Calculated properties

compound, symmetry, case, functional, remark, result
gallium aluminum arsenide (GaAlAs2), "P1, no. 1", Cm-type ordering, SevenNet-l3i5+D3(BJ) (machine-learned potential), -, volume per atom 22.9 Å^3/atom
alpha-NaFeO2-type NaInO2, -, constrained to the CuInO2 lattice, PET-OMat-S (machine-learned potential), -, lowest Γ-point phonon frequency excluding acoustic modes (imaginary reported as negative) -267.1 1/cm
ZrNbGe2Si2, "C2, no. 5", -, DFT-PBEsol, -, computed band-gap energy 0.00 eV
Ti3HfCN3, R3m, -, PET-MAD-S 1.6 (machine-learned potential), without LO-TO splitting, highest-frequency Γ mode without LO–TO splitting 609 1/cm